Calculated properties

When Y3Sc2AlN6 [P4/mmm] is calculated with PET-MAD-S 1.6 (machine-learned potential), the frequency of the lowest Γ-point optical mode (negative values denote imaginary frequencies) is -318.6 1/cm.

We ran PET-MAD-S 1.6 (machine-learned potential) on In4NPAs2 [Amm2] and found that its frequency of the lowest Γ-point optical mode (negative values denote imaginary frequencies) is 47.74 1/cm.

When Ti2PtSi2 [Immm] is calculated with PBEsol, the frequency of the lowest Γ-point optical mode (negative values denote imaginary frequencies) is 131.3 1/cm, the e-ph coupling constant is 0.376 and the electron mean free path (EMFP) at 300 K is 4.575 nm.

When NiCo5 [P2/m] (on the lattice of NiCu5) is calculated with EAM (force field), the frequency of the lowest Γ-point optical mode (negative values denote imaginary frequencies) is 103.8 1/cm.

When orthorhombic germanium(II) sulfide (-0.8% uniaxial strain along [001]) is calculated with rVV10, the frequency of the lowest Γ-point optical mode (negative values denote imaginary frequencies) is 40.21 1/cm.

When Zn3Ru [P6_3/mmc] is calculated with MACE-MPA-0 (machine-learned potential), the frequency of the lowest Γ-point optical mode (negative values denote imaginary frequencies) is 90.87 1/cm.

When RbCl2 [I4/mmm] is calculated with WC, the frequency of the lowest Γ-point optical mode (negative values denote imaginary frequencies) is 23.74 1/cm.

We ran PBEsol on B3N2P [Imm2] and found that its frequency of the lowest Γ-point optical mode (negative values denote imaginary frequencies) is 358.3 1/cm.

We ran HSE06 on AlB2-type chromium diboride (+2.25% biaxial strain in the (11-20) plane, other dimensions held) and found that its frequency of the lowest Γ-point optical mode (negative values denote imaginary frequencies) is 390.4 1/cm.

We ran r2SCAN on WRuCoCu [Pmmm] and found that its frequency of the lowest Γ-point optical mode (negative values denote imaginary frequencies) is 105.3 1/cm.

We ran CHGNet 0.3.0 (machine-learned potential) on CrB-type tantalum monoboride and found that its frequency of the lowest Γ-point optical mode (negative values denote imaginary frequencies) is -223.0 1/cm.

When ScNi2Pb [Fm-3m] is calculated with PBEsol, the frequency of the lowest Γ-point optical mode (negative values denote imaginary frequencies) is 93.28 1/cm.